rhombohedral SbBS in #166 by HSE06 → calculated VBM–CBM gap 0.0 eV
hexagonal HfTaAl in #194 by HSE06 (remark: without LO-TO splitting) → top zone-centre optical mode 343 cm⁻¹
monoclinic Cu2CdGeSe2Te2 in #5 by GGA-PBEsol → heat of formation -0.2 eV/atom
trigonal ScAlSi2 in #164, on the lattice of LaAlSi2 by HISS → calculated VBM–CBM gap 0.0 eV
monoclinic La2Mo2C3 in #12, +3% biaxial strain in the (100) plane by r²SCAN → unit cell dimension a 12.25 Å, b 3.586 Å, lattice constant c 6.186 Å, density ρ 7.025 g cm⁻³, mean nearest-neighbor separation 2.229 Å, shortest center-to-vertex distance in the La coordination polyhedron 2.610 Å
rhombohedral As2Sb2Te3 in #166 by mBEEF (remark: doubtful: it includes the strain energy of another functional's geometry) → heat of formation 0.0 eV/atom
Ag6AsPS6 in R3, at 1 GPa by r²SCAN → cell volume per atom 21 Å3/atom
cubic Cd4Te3Se in #215, -1.6% biaxial strain in the (001) plane by r²SCAN → directional harmonic mean hole mass ⟨1/m_h*⟩⁻¹ 0.207 m_e, energy relative to the unstrained structure 2.473 meV per atom, average in-plane stress (tensile positive) -0.682 GPa